formula	space group	system	theory	ionization potential (IP) [eV]
AlSc2N3	Immm	(001) surface, 9.2 Å film	PBE	3.30
CuPt-ordered GaAlAs2	R3m	(11-20) surface, 12.0 Å film	PBE	5.05